When phi-AgIn2 in I4/mcm ((101) single crystal, in-plane transport perpendicular to [11-1], fully diffuse surface scattering (p = 0)) is calculated with r2SCAN + a Boltzmann size-effect model (remark: not checked against measurements; its bulk resistivity comes from a calculation that missed its lab check), the 295 K resistivity of a 5 nm-thick film is 21.3 μΩ cm, the 295 K resistivity of a 10 nm-thick film is 17.1 μΩ cm and the 295 K resistivity of a 20 nm-thick film is 14.9 μΩ cm.

We ran PBEsol + a Boltzmann size-effect model on LuSi in Cmcm (averaged over orientations, single crystal with fully diffuse surfaces) (remark: not checked against measurements; its bulk resistivity comes from a calculation that missed its lab check) and found that its 295 K resistivity of a 5 nm-thick film is 59.0 μΩ cm, its 295 K resistivity of a 10 nm-thick film is 44.5 μΩ cm, its 295 K resistivity of a 20 nm-thick film is 36.8 μΩ cm and its 295 K resistivity of a 50 nm-thick film is 32.4 μΩ cm.

When niobium tin carbide MAX phase in P6_3/mmc ((10-10) single crystal, in-plane transport perpendicular to [-12-10], fully diffuse surface scattering (p = 0)) is calculated with r2SCAN + a Boltzmann size-effect model (remark: not checked against measurements; its bulk resistivity comes from a calculation that missed its lab check), the 295 K resistivity of a 5 nm-thick film is 49.9 μΩ cm, the 295 K resistivity of a 10 nm-thick film is 40.1 μΩ cm and the 295 K resistivity of a 20 nm-thick film is 35.0 μΩ cm.

When alpha-tantalum ((110) single crystal, in-plane transport perpendicular to [1-11], fully diffuse surface scattering (p = 0)) is calculated with r2SCAN + a Boltzmann size-effect model, the 295 K resistivity of a 5 nm-thick film is 18.1 μΩ cm, the 295 K resistivity of a 10 nm-thick film is 15.9 μΩ cm and the 295 K resistivity of a 20 nm-thick film is 14.9 μΩ cm.

We ran PBEsol + a Boltzmann size-effect model on Nb2AlC MAX phase (no grain boundaries, completely diffuse surface scattering, orientation average) (remark: not checked against measurements; its bulk resistivity comes from a calculation that missed its lab check) and found that its 295 K resistivity of a 5 nm-thick film is 46.7 μΩ cm, its 295 K resistivity of a 10 nm-thick film is 36.3 μΩ cm, its 295 K resistivity of a 20 nm-thick film is 30.8 μΩ cm and its 295 K resistivity of a 50 nm-thick film is 27.5 μΩ cm.

When rhodium monoboride in P6_3/mmc ((0001) surface orientation, [11-20] transport direction, no grain boundaries, purely diffuse surface scattering) is calculated with r2SCAN + a Boltzmann size-effect model (remark: not checked against measurements; its bulk resistivity comes from a calculation that missed its lab check), the 295 K resistivity of a 5 nm-thick film is 24.5 μΩ cm, the 295 K resistivity of a 10 nm-thick film is 17.5 μΩ cm and the 295 K resistivity of a 20 nm-thick film is 13.4 μΩ cm.

When LaOs2Si2 in I4/mmm (no grain boundaries, completely diffuse surface scattering, orientation average) is calculated with RPBE + a Boltzmann size-effect model (remark: not checked against measurements; its bulk resistivity comes from a calculation that missed its lab check), the 295 K resistivity of a 5 nm-thick film is 38.9 μΩ cm, the 295 K resistivity of a 10 nm-thick film is 30.3 μΩ cm, the 295 K resistivity of a 20 nm-thick film is 25.9 μΩ cm and the 295 K resistivity of a 50 nm-thick film is 23.4 μΩ cm.

When Li2RhGa in F-43m ((110) single crystal, in-plane transport perpendicular to [1-10], fully diffuse surface scattering (p = 0)) is calculated with r2SCAN + a Boltzmann size-effect model (remark: not checked against measurements; its bulk resistivity comes from a calculation that missed its lab check), the 295 K resistivity of a 5 nm-thick film is 17.3 μΩ cm, the 295 K resistivity of a 10 nm-thick film is 13.1 μΩ cm and the 295 K resistivity of a 20 nm-thick film is 10.6 μΩ cm.

We ran RPBE + a Boltzmann size-effect model on Mg2Ni3P in R-3m (no grain boundaries, completely diffuse surface scattering, orientation average) (remark: not checked against measurements; its bulk resistivity comes from a calculation that missed its lab check) and found that its 295 K resistivity of a 5 nm-thick film is 37.2 μΩ cm, its 295 K resistivity of a 10 nm-thick film is 30.1 μΩ cm, its 295 K resistivity of a 20 nm-thick film is 26.4 μΩ cm and its 295 K resistivity of a 50 nm-thick film is 24.4 μΩ cm.

When LiPdIn2 in Fm-3m (no grain boundaries, completely diffuse surface scattering, orientation average) is calculated with PBEsol + a Boltzmann size-effect model (remark: not checked against measurements; its bulk resistivity comes from a calculation that missed its lab check), the 295 K resistivity of a 5 nm-thick film is 21.7 μΩ cm, the 295 K resistivity of a 10 nm-thick film is 16.0 μΩ cm, the 295 K resistivity of a 20 nm-thick film is 12.8 μΩ cm and the 295 K resistivity of a 50 nm-thick film is 10.9 μΩ cm.

We ran r2SCAN + a Boltzmann size-effect model on ReBe2 in P6_3/mmc ((10-10) surface orientation, [-12-10] transport direction, no grain boundaries, purely diffuse surface scattering) (remark: not checked against measurements; its bulk resistivity comes from a calculation that missed its lab check) and found that its 295 K resistivity of a 5 nm-thick film is 27.8 μΩ cm, its 295 K resistivity of a 10 nm-thick film is 22.5 μΩ cm and its 295 K resistivity of a 20 nm-thick film is 19.7 μΩ cm.

When α-Rh2As ((001) single crystal, in-plane transport perpendicular to [110], fully diffuse surface scattering (p = 0)) is calculated with r2SCAN + a Boltzmann size-effect model (remark: not checked against measurements; its bulk resistivity comes from a calculation that missed its lab check), the 295 K resistivity of a 5 nm-thick film is 15.3 μΩ cm, the 295 K resistivity of a 10 nm-thick film is 10.1 μΩ cm and the 295 K resistivity of a 20 nm-thick film is 7.28 μΩ cm.

We ran r2SCAN + a Boltzmann size-effect model on fcc Ir in Fm-3m ((110) top surface, current in that plane and perpendicular to [1-10], single crystal with fully diffuse surfaces) and found that its 295 K resistivity of a 5 nm-thick film is 9.55 μΩ cm, its 295 K resistivity of a 10 nm-thick film is 7.02 μΩ cm and its 295 K resistivity of a 20 nm-thick film is 5.75 μΩ cm.

When V2GaC in P63/mmc ((10-11) top surface, current along [-12-10], single crystal with fully diffuse surfaces) is calculated with r2SCAN + a Boltzmann size-effect model (remark: not checked against measurements; its bulk resistivity comes from a calculation that missed its lab check), the 295 K resistivity of a 5 nm-thick film is 27.9 μΩ cm, the 295 K resistivity of a 10 nm-thick film is 22.6 μΩ cm and the 295 K resistivity of a 20 nm-thick film is 19.9 μΩ cm.

We ran PBEsol + a Boltzmann size-effect model on CaPt5 in P6/mmm (no grain boundaries, completely diffuse surface scattering, orientation average) (remark: not checked against measurements; its bulk resistivity comes from a calculation that missed its lab check) and found that its 295 K resistivity of a 5 nm-thick film is 29.5 μΩ cm, its 295 K resistivity of a 10 nm-thick film is 23.3 μΩ cm, its 295 K resistivity of a 20 nm-thick film is 20.1 μΩ cm and its 295 K resistivity of a 50 nm-thick film is 18.2 μΩ cm.

We ran PBEsol + a Boltzmann size-effect model on MgNi2Sn in Fm-3m (averaged over orientations, single crystal with fully diffuse surfaces) (remark: not checked against measurements; its bulk resistivity comes from a calculation that missed its lab check) and found that its 295 K resistivity of a 5 nm-thick film is 16.7 μΩ cm, its 295 K resistivity of a 10 nm-thick film is 12.7 μΩ cm, its 295 K resistivity of a 20 nm-thick film is 10.5 μΩ cm and its 295 K resistivity of a 50 nm-thick film is 9.01 μΩ cm.